First-principles data

Tl2MnF6 (space group F-43m) | r2SCAN+U | lead of parallel spins over the best other order: -33.8 meV per magnetic atom
AgBS₃ (space group P2₁/c) | r2SCAN | electronic permittivity by r2SCAN: 5.58
Zr2NiGa3 (space group P63/mmc) | r2SCAN | largest atomic moment: 0.49 μB | magnetisation: 0.21 T | size of the spin polarisation at Fermi level: 42 % | lead of parallel spins over the best other order: 20 meV per magnetic atom
RbZnAs (space group P6̄m2) | HSE06 | calculated band gap: 0.96 eV
K₃SiCl₆ (space group P1̄) | r2SCAN+rVV10 | density: 1.89 g/cm³ | energy above competing phases: 52 meV/atom | cohesive energy: 3.43 eV/atom
RbTlF₄ (space group P3̄m1) | HSE06 | calculated least direct gap: 5.20 eV | density: 5.98 g/cm³ | energy above competing phases: 52 meV/atom [observed: RbTlF4 (Pca21): density 5.77 g/cm³ (measured density)]
MnPa2O6 (space group C2/c) | r2SCAN+U | volume: 12.6 Å³/atom
huntite (CaMg₃(CO₃)₄) | r2SCAN | magnetic moment: 0.00 μB/atom